When Sn<sub>Sb</sub> (site 2 of 4) in In<sub>2</sub>Al<sub>3</sub>PSb<sub>4</sub> (space group Imm2) (1 in 20) is calculated with r2SCAN+D3(BJ), the calculated largest spacing between adjacent energy levels near the Fermi level is 0.516 eV and the calculated energy gap between occupied and unoccupied states is 0.000 eV.
We ran PET-MAD-S 1.6 (machine-learned potential) on Sr<sub>2</sub>GeNAs (space group P2<sub>1</sub>/m) and found that its formation enthalpy is -0.90 eV/atom.
We ran PBEsol+D3 on LaBiO<sub>2</sub>Se (space group P2<sub>1</sub>/m) (remark: doubtful: it includes the strain energy of another functional's geometry) and found that its formation enthalpy is -2.09 eV/atom.
When Si<sub>P</sub> in KAu<sub>2</sub>PSe<sub>4</sub> (space group I222) (1 in 4) is calculated with DFT (r2SCAN), the substitution energy is -0.78 eV.